| compound | space group | case | method | result |
|---|---|---|---|---|
| GaAlSeS | - | nanosheet, bilayer, 180° twist, Se on top of Se | r2SCAN+D3(BJ) | calculated lowest direct bandgap 2.510 eV |
| NiPtGe4 | P2/m, no. 10 | (1+1) SL | PBEsol | incompressibility 128 GPa |